Calculated properties

Crystal  Case  Theory  Remark  ¹⁷O quadrupolar coupling constant C_Q [MHz]
amorphous InGaZnO4 (cooled at 3 K/ps)  O atom (bonded to 1 In, 1 Ga and 1 Zn; 2.68 Å from the defect) at an O vacancy holding two H (charge 0; as two H on metals; the missing O was bonded to 3 In and 1 Zn; nearest metals Zn at 1.9 Å, In at 2.2 Å, In at 2.2 Å, In at 2.3 Å and Ga at 3.1 Å)  HSE06 on r2SCAN geometries  such values missed their lab check; a learned potential made the glass  5.11
amorphous oxide with a metal composition of In:Ga:Zn = 2:1:1  O atom (bonded to 3 In and 1 Ga at 1.92 to 2.32 Å), sample 2, generated by quenching, no defect introduced  r2SCAN with semicore states  such values missed their lab check; a learned potential made the glass  -2.33